[ZrCl$_5$(H$_2$O)]- in aqueous media, octahedral structure, 2S + 1 = 1
functional: B3LYP-D4/C-PCM with 12 explicit outer waters
average bond distance r(Zr–Cl): 2.486 Å
d$_{avg}$(Zr–OH₂): 2.157 Å
number of hydrogen bonds accepted from the solute by outer-shell water molecules: 2
number of H-bonds accepted by the solute from the outer waters: 6

uncharged aqueous species [ZrCl$_2$(OH)$_2$(H$_2$O)$_2$], octahedral structure, 2S + 1 = 1
functional: B3LYP-D4/C-PCM with 12 explicit outer waters
average bond distance r(Zr–Cl): 2.522 Å
average Zr–O(hydroxide) bond length: 1.988 Å
d$_{avg}$(Zr–OH₂): 2.280 Å
number of hydrogen bonds accepted from the solute by outer-shell water molecules: 6
number of H-bonds accepted by the solute from the outer waters: 4